At the ωB97X-D3(BJ) level, the product complex of the gas-phase ligand exchange MoO2Cl2 + AlH(CH3)2 → MoH(O)2Cl + Al(CH3)2Cl (singlet) shows a distance between the Mo and Cl atoms whose bond is broken in the reaction of 2.45 angstrom, a MBO(Mo–Cl) for the bond broken during the reaction of 0.72, a distance between the Al and H atoms whose bond is broken in the reaction of 3.94 angstrom, a MBO(Al–H) for the bond broken during the reaction of 0.00, a Mo–H separation for the bond created by the reaction of 1.68 angstrom and a MBO of the Mo–H bond that forms in the reaction of 0.93. According to ωB97X-D3(BJ), an intermediate of the gas-phase ligand exchange MoCl4 + AlH3 → MoHCl3 + AlH2Cl (triplet, with both the old and the new bonds) has a distance between the Mo and Cl atoms whose bond is broken in the reaction of 2.56 angstrom, a MBO(Mo–Cl) for the bond broken during the reaction of 0.49, a distance between the Al and H atoms whose bond is broken in the reaction of 1.79 angstrom, a MBO(Al–H) for the bond broken during the reaction of 0.30, a Mo–H separation for the bond created by the reaction of 1.74 angstrom and a MBO of the Mo–H bond that forms in the reaction of 0.66. According to ωB97X-D3(BJ), gaseous MoCl(CO)3⁺ (triplet, cation of: tricarbonylchloromolybdenum) has a R_Mo–Cl of 2.214 angstrom, a min. Mo-C distance (centre to ligand) of 2.010 angstrom, a center-to-ligand d_max(Mo–C) of 2.203 angstrom, a minimum C-Mo-C angle of 89 degrees, a widest angle at molybdenum between two Mo–C bonds of 92 degrees and a smallest ∠(C–Mo–Cl) of 102 degrees. At the ωB97X-D3(BJ) level, the saddle point of the gas-phase MoCl5 + (CH3)3CNH2 → Mo((CH3)3CNH)Cl4 + HCl protolysis step (doublet PES) shows a length of the Mo-Cl bond being cleaved of 2.80 angstrom, a Mayer bond order (MBO) of the Mo–Cl bond being broken of 0.47, a length of the H-N bond being cleaved of 1.53 angstrom, a Mayer bond order (MBO) of the H–N bond being broken of 0.16, a r(Mo–N) for the bond being formed of 1.99 angstrom and a Mo–N Mayer bond order (forming bond) of 0.90. According to ωB97X-D3(BJ), the reactant complex (RC) for the ligand-exchange reaction MoO2Cl2 + Al(C2H5)3 → MoO2(C2H5)Cl + Al(C2H5)2Cl in the gas phase (calculated as a singlet) has a distance between the Mo and Cl atoms whose bond is broken in the reaction of 2.22 angstrom, a MBO(Mo–Cl) for the bond broken during the reaction of 1.06, a distance between the Al and C atoms whose bond is broken in the reaction of 1.98 angstrom, a MBO(Al–C) for the bond broken during the reaction of 1.00, a Mo–C separation for the bond created by the reaction of 3.79 angstrom and a MBO of the Mo–C bond that forms in the reaction of 0.00. According to ωB97X-D3(BJ), the gas-phase protolysis Mo(N(CH3)2)4 + HCl → Mo(N(CH3)2)3Cl + HN(CH3)2 has an interatomic distance R(Mo-Cl) of the newly created bond in the first product of 2.31 angstrom, a Mayer bond order of the first product's new molybdenum–chlorine bond of 0.95, a q_Hirshfeld(Mo) in product 1 of 0.60 e, a d(H–N) of the new bond in the second product of 1.01 angstrom and a Mayer bond order (MBO) of the newly formed H–N bond in the second product of 0.98. At the ωB97X-D3(BJ) level, the transition state for MoCl5 + Si(OH)(NH2)3 → Mo(OSi(NH2)3)Cl4 + HCl in the gas phase (doublet path; second reactant: a molecular model of a silanol on nitride; surface modeled: silicon nitride) shows a length of the Mo-Cl bond being cleaved of 2.64 angstrom, a Mayer bond order (MBO) of the Mo–Cl bond being broken of 0.57, a length of the H-O bond being cleaved of 1.27 angstrom, a Mayer bond order (MBO) of the H–O bond being broken of 0.32, a r(Mo–O) for the bond being formed of 1.92 angstrom and a Mo–O Mayer bond order (forming bond) of 0.77. According to ωB97X-D3(BJ), the pre-reactive complex in the gas-phase reaction of MoOCl4 with Si(OH)(CH3)(OSiH3)2 to form MoO(OSi(CH3)(OSiH3)2)Cl3 and HCl (singlet; second reactant: a molecular model of a silanol beside a methyl; surface modeled: a low-k organosilicate) has a distance between the Mo and Cl atoms whose bond is broken in the reaction of 2.30 angstrom, a MBO(Mo–Cl) for the bond broken during the reaction of 1.04, a distance between the H and O atoms whose bond is broken in the reaction of 0.97 angstrom, a MBO(H–O) for the bond broken during the reaction of 0.89, a Mo–O separation for the bond created by the reaction of 2.39 angstrom and a MBO of the Mo–O bond that forms in the reaction of 0.21. According to ωB97X-D3(BJ), the transition state of the gas-phase ligand exchange MoCl5 + SiH3N(CH3)2 → Mo(N(CH3)2)Cl4 + SiH3Cl (doublet PES) has a length of the Mo-Cl bond being cleaved of 2.51 angstrom, a Mayer bond order (MBO) of the Mo–Cl bond being broken of 0.62, a length of the Si-N bond being cleaved of 2.07 angstrom, a Mayer bond order (MBO) of the Si–N bond being broken of 0.53, a r(Mo–N) for the bond being formed of 2.12 angstrom and a Mo–N Mayer bond order (forming bond) of 0.65. At the ωB97X-D3(BJ) level, gaseous MoClBr3⁺ (doublet, cation of: tribromochloromolybdenum) shows a R_Mo–Cl of 2.157 angstrom, a Mo(center)–Br(ligand) distance of 2.293 angstrom, a minimum Br-Mo-Br angle of 107 degrees, a widest angle at molybdenum between two Mo–Br bonds of 110 degrees, a smallest ∠(Br–Mo–Cl) of 107 degrees and a largest bromine–molybdenum–chlorine bond angle of 113 degrees. At the ωB97X-D3(BJ) level, the transition state of the gas-phase ligand exchange MoOCl4 + SiH3N(CH3)2 → MoO(N(CH3)2)Cl3 + SiH3Cl (singlet pathway) shows a length of the Mo-Cl bond being cleaved of 2.65 angstrom, a Mayer bond order (MBO) of the Mo–Cl bond being broken of 0.51, a length of the Si-N bond being cleaved of 2.13 angstrom, a Mayer bond order (MBO) of the Si–N bond being broken of 0.45, a r(Mo–N) for the bond being formed of 2.09 angstrom and a Mo–N Mayer bond order (forming bond) of 0.68. At the ωB97X-D3(BJ) level, the vapor-phase conversion of MoOF4 and AlCl3 into MoOClF3 and AlCl2F by exchange of ligands shows an interatomic distance R(Mo-Cl) of the newly created bond in the first product of 2.26 angstrom, a Mayer bond order of the first product's new molybdenum–chlorine bond of 1.08, a q_Hirshfeld(Mo) in product 1 of 1.05 e, a d(Al–F) of the new bond in the second product of 1.64 angstrom, a Mayer bond order (MBO) of the newly formed Al–F bond in the second product of 1.15 and a net charge on Al in the second product from Hirshfeld population analysis of 0.64 e. At the ωB97X-D3(BJ) level, the transition state of the gas-phase silylation MoO2Cl2 + SiH4 → MoO2(SiH3)Cl + HCl (singlet path) shows a length of the Mo-Cl bond being cleaved of 2.59 angstrom, a Mayer bond order (MBO) of the Mo–Cl bond being broken of 0.52, a length of the H-Si bond being cleaved of 1.95 angstrom, a Mayer bond order (MBO) of the H–Si bond being broken of 0.20, a r(Mo–Si) for the bond being formed of 2.68 angstrom and a Mo–Si Mayer bond order (forming bond) of 0.70. According to ωB97X-D3(BJ), the pre-reactive complex in the gas-phase reaction of MoCl5 with Si(NH2)4 to give Mo(NH2)Cl4 and SiCl(NH2)3 (doublet; second reactant: a molecular model of an amino group; surface modeled: silicon nitride) has a distance between the Mo and Cl atoms whose bond is broken in the reaction of 2.30 angstrom, a MBO(Mo–Cl) for the bond broken during the reaction of 1.08, a distance between the Si and N atoms whose bond is broken in the reaction of 1.81 angstrom, a MBO(Si–N) for the bond broken during the reaction of 0.84, a Mo–N separation for the bond created by the reaction of 2.27 angstrom and a MBO of the Mo–N bond that forms in the reaction of 0.51. At the ωB97X-D3(BJ) level, the product complex for MoCl5 + Si(OSiH3)3 → MoCl4 + SiCl(OSiH3)3 in the gas phase (triplet; second reactant: a molecular model of an E′ centre, which is a threefold Si with an unpaired electron; surface modeled: silica) shows a distance between the Mo and Cl atoms whose bond is broken in the reaction of 2.67 angstrom, a MBO(Mo–Cl) for the bond broken during the reaction of 0.36, a Si–Cl separation for the bond created by the reaction of 2.10 angstrom and a MBO of the Si–Cl bond that forms in the reaction of 0.94. According to ωB97X-D3(BJ), the post-reaction complex for the gas-phase ligand metathesis MoO2Cl2 + Al(CH3)3 → MoO2(CH3)Cl + Al(CH3)2Cl (calculated as a singlet) has a distance between the Mo and Cl atoms whose bond is broken in the reaction of 2.72 angstrom, a MBO(Mo–Cl) for the bond broken during the reaction of 0.48, a distance between the Al and C atoms whose bond is broken in the reaction of 4.01 angstrom, a MBO(Al–C) for the bond broken during the reaction of 0.00, a Mo–C separation for the bond created by the reaction of 2.09 angstrom and a MBO of the Mo–C bond that forms in the reaction of 1.13. At the ωB97X-D3(BJ) level, the abstraction saddle point of the gas-phase reaction MoOCl4 + CH3 → MoOCl3 + CH3Cl (doublet PES) shows a length of the Mo-Cl bond being cleaved of 2.26 angstrom, a Mayer bond order (MBO) of the Mo–Cl bond being broken of 1.09, a r(C–Cl) for the bond being formed of 3.01 angstrom and a C–Cl Mayer bond order (forming bond) of 0.05. At the ωB97X-D3(BJ) level, gaseous MoCl(CO)4⁺ (singlet, cation of: tetracarbonylchloromolybdenum) (remark: a ground state's spin is unsure) shows a R_Mo–Cl of 2.226 angstrom, a min. Mo-C distance (centre to ligand) of 2.002 angstrom, a center-to-ligand d_max(Mo–C) of 2.086 angstrom, a minimum C-Mo-C angle of 73 degrees, a widest angle at molybdenum between two Mo–C bonds of 119 degrees and a smallest ∠(C–Mo–Cl) of 98 degrees. At the ωB97X-D3(BJ) level, the reactant complex of the gas-phase protolysis MoOCl4 + CH3CH(CH3)OH → MoO(CH3CH(CH3)O)Cl3 + HCl (calculated as a singlet) shows a distance between the Mo and Cl atoms whose bond is broken in the reaction of 2.30 angstrom, a MBO(Mo–Cl) for the bond broken during the reaction of 1.05, a distance between the H and O atoms whose bond is broken in the reaction of 0.97 angstrom, a MBO(H–O) for the bond broken during the reaction of 0.94, a Mo–O separation for the bond created by the reaction of 2.37 angstrom and a MBO of the Mo–O bond that forms in the reaction of 0.22. At the ωB97X-D3(BJ) level, the gas-phase abstraction MoO2Cl2 + H → MoO2Cl + HCl shows a distance between the Mo and Cl atoms of the reacting bond in the first reactant of 2.24 angstrom, a Mayer bond order in reactant 1 of the Mo–Cl bond involved in the reaction of 1.00 and a Hirshfeld partial charge on the Mo atom of the first reactant of 0.89 e. At the ωB97X-D3(BJ) level, the pre-reactive complex in the gas-phase reaction of MoOCl4 with SiH(OSiH3)3 to form MoO(Si(OSiH3)3)Cl3 and HCl (singlet; second reactant: a molecular model of a hydride; surface modeled: silica) shows a distance between the Mo and Cl atoms whose bond is broken in the reaction of 2.28 angstrom, a MBO(Mo–Cl) for the bond broken during the reaction of 1.12, a distance between the H and Si atoms whose bond is broken in the reaction of 1.46 angstrom, a MBO(H–Si) for the bond broken during the reaction of 0.99, a Mo–Si separation for the bond created by the reaction of 3.65 angstrom and a MBO of the Mo–Si bond that forms in the reaction of 0.00. At the ωB97X-D3(BJ) level, the pre-reactive complex in the gas-phase reaction of MoCl5 with (CH3)3CNH2 forming Mo((CH3)3CNH)Cl4 and HCl (doublet state) shows a distance between the Mo and Cl atoms whose bond is broken in the reaction of 2.27 angstrom, a MBO(Mo–Cl) for the bond broken during the reaction of 1.13, a distance between the H and N atoms whose bond is broken in the reaction of 1.02 angstrom, a MBO(H–N) for the bond broken during the reaction of 0.95, a Mo–N separation for the bond created by the reaction of 2.29 angstrom and a MBO of the Mo–N bond that forms in the reaction of 0.44. According to ωB97X-D3(BJ), the post-reaction complex for the gas-phase ligand metathesis MoCl5 + SiH(CH3)3 → MoHCl4 + SiCl(CH3)3 (doublet state) has a distance between the Mo and Cl atoms whose bond is broken in the reaction of 2.72 angstrom, a MBO(Mo–Cl) for the bond broken during the reaction of 0.39, a distance between the Si and H atoms whose bond is broken in the reaction of 2.83 angstrom, a MBO(Si–H) for the bond broken during the reaction of 0.00, a Mo–H separation for the bond created by the reaction of 1.64 angstrom and a MBO of the Mo–H bond that forms in the reaction of 0.90. According to ωB97X-D3(BJ), a ligand-transfer intermediate in the gas-phase reaction MoO2Cl2 + BH3 → MoH(O)2Cl + BH2Cl (singlet, whose only reacting bonds are the old Mo-Cl and the new Mo-H, off the path) has a distance between the Mo and Cl atoms whose bond is broken in the reaction of 2.28 angstrom, a MBO(Mo–Cl) for the bond broken during the reaction of 1.02, a distance between the B and H atoms whose bond is broken in the reaction of 2.81 angstrom, a MBO(B–H) for the bond broken during the reaction of 0.00, a Mo–H separation for the bond created by the reaction of 1.66 angstrom and a MBO of the Mo–H bond that forms in the reaction of 0.92.